{"compound": "rock-salt RaSe", "method": "GGA-PBEsol", "static relative permittivity": 14}
{"compound": "tetragonal SrCo2CuO4", "space_group": "P4/mmm", "method": "GGA-PBEsol", "net spin moment [Bohr magnetons per atom]": 0.6}
{"compound": "hexagonal Mg2CaBN3", "space_group": "P63/mmc", "system": "-0.5% (0001) biaxial strain", "method": "r²SCAN", "out-of-plane strain normal to (0001) [%]": 0.142}
{"compound": "cubic LiTaIrAl", "space_group": "F-43m", "system": "at a pressure of 12 GPa", "method": "r²SCAN", "remark": "without LO-TO splitting", "highest optical phonon frequency at Γ [cm-1]": 489}
{"compound": "tetragonal Mo5Nb3", "space_group": "P4/mmm", "method": "r²SCAN", "enthalpy of formation [eV/atom]": -0.1}
{"compound": "orthorhombic Ga5AlSb6", "space_group": "C222", "method": "PET-OMat-S (machine-learned potential)", "enthalpy of formation [eV/atom]": -0.1}
{"compound": "rhombohedral Ba2GaAl", "space_group": "R3m", "method": "r²SCAN", "calculated energy gap [eV]": 0.0}
{"compound": "Ba2MgInAu4Zn4", "space_group": "C2/m", "method": "vdW-DF2", "remark": "doubtful: it includes the strain energy of another functional's geometry", "enthalpy of formation [eV/atom]": -0.5}